DFT results

CeFeSi (P4/nmm), +1.5% isotropic strain within the (001) plane; DFT-PBEsol; lattice constant a: 4.052 Å; lattice constant c: 6.503 Å; density: 6.968 g/cm³; mean distance to the nearest neighbour: 2.516 Å; shortest distance from Fe to its first shell of neighbours: 2.341 Å; longest distance from Fe to its first shell of neighbours: 2.341 Å; vs expt.: unstrained CeFeSi (tetragonal, P4/nmm): a = 4.062, c = 6.752 Å (X-ray diffraction)
Mn$_3$FePd$_4$ (P2/m), -0.5% isotropic strain within the (001) plane; DFT-PBEsol; lattice constant a: 4.477 Å; lattice constant b: 2.830 Å; lattice constant c: 9.011 Å; density: 9.607 g/cm³; mean distance to the nearest neighbour: 2.641 Å; shortest distance from Pd to its first shell of neighbours: 2.634 Å